1. orthorhombic NbVMo₂B₄ (Amm2, no. 38): DFT-r2SCAN shear elastic modulus 211 GPa, Young's modulus of elasticity 513 GPa, ν 0.22, density 7.67 g/cm3, B 300 GPa, elastic anisotropy (universal index) 0.07